Calculated properties

crystal & space group & theory & result \\
\hline
Sn$_2$Mn$_3$V$_3$ & P$\bar{6}$m2 & GGA-PBEsol & ΔH$_f$ -0.02 eV/atom \\
WZrLi$_2$O$_6$ & R3 & PBEsol+U & directional harmonic mean hole mass ⟨1/m$_h$*⟩⁻¹ 2.207 m_e \\